According to SCAN, Na4ReN2S (space group P4/mmm) (remark: doubtful: it includes the strain energy of another functional's geometry) has a ΔHf of -0.50 eV/atom.
At the r²SCAN+rVV10 level, KLaTi2O6 (space group Amm2) (+3.6% shear strain between [001] and [100]) shows an average electron effective mass of 1.03 m₀.
According to PET-MAD-S 1.6+D3(BJ) (machine-learned potential), HfCl4 (space group P2/c) (-1% uniaxial strain along [001]) has an E_strain of 0.336 meV/atom and a uniaxial stress (tension positive) of -0.400 GPa.
At the PBEsol level, BaMg2Pb2 (space group P4/nmm) (-0.75% biaxial strain in the (001) plane) shows a density of states within about 0.2 eV of the Fermi energy of 0.218 states/eV per atom, an E_strain of 0.737 meV/atom and a direction-averaged in-plane stress σip (positive for tension) of -0.505 GPa.
According to SCAN, Ag3As (space group Pmm2) (+2% biaxial strain in the (001) plane, other dimensions held) has a density of states within about 0.2 eV of the Fermi energy of 0.304 states/eV per atom and a mean Fermi velocity ⟨vF⟩ of 7.425 10⁵ m/s.
At the LDA level, YN (space group P-6m2) (remark: doubtful: it includes the strain energy of another functional's geometry) shows a ΔE relative to the B1 phase of 473.3 meV/atom.
At the TPSS level, NiFe (space group P-6m2) (+1.5% shear strain between [1-100] and [0001]) shows a magnetization M of 1.57 Bohr magnetons per atom. In the lab, unstrained Fe0.5Ni0.5 (alloy, Fm-3m) shows a saturation moment per atom of 1.56 μB (single crystal, 300 K, disordered, volume magnetization).
According to PET-OMAD-S (machine-learned potential), NbW3O8 (space group Cmmm) (+4.5% uniaxial strain along [001], other dimensions held) (remark: doubtful: the cells may differ in a second way, such as a distortion that only some of them made, so their differences needn't come from the stated change) has an E_strain of 52.14 meV/atom and a uniaxial stress (tension positive) of 17.80 GPa.
At the PBEsol level, Co5Ag2Cu (space group P3m1) shows a magnetization M of 1.00 Bohr magnetons per atom.
At the PBEsol level, HfVSe4 (space group Pc) (-0.75% biaxial strain in the (001) plane) shows a longest Se–X distance (X = first-shell neighbor) of 2.851 Å and a relative change in the (001) interplanar spacing of 0.733 %.
At the PBEsol level, CuGaSSe (space group Cc) (at 8 GPa) shows an average electron effective mass of 0.11 m₀.
At the PET-OMat-S (machine-learned potential) level, CrSb2 (space group Fdd2) (+3% biaxial strain in the (010) plane) shows an E_strain of 12.82 meV/atom and a direction-averaged in-plane stress σip (positive for tension) of 2.802 GPa.
At the PBE level, SiSbAsO7 (space group P6_3) (+1.6% biaxial strain in the (11-20) plane) shows an average electron effective mass of 0.50 m₀.
At the PET-OMat-S+D3(BJ) (machine-learned potential) level, TlGaS2 (space group P-6m2) shows a c44 of 9.24 GPa and an isotropic Poisson ratio (VRH) of 0.273.
According to PBE, Fe5Ni2 (space group C2/m) (+2.4% biaxial strain in the (001) plane) has a magnetization M of 2.04 Bohr magnetons per atom.
At the PBEsol level, Mn3Fe3Ga2 (space group Amm2) (-1.5% biaxial strain in the (010) plane) shows a calculated bandgap energy of 0.00 eV.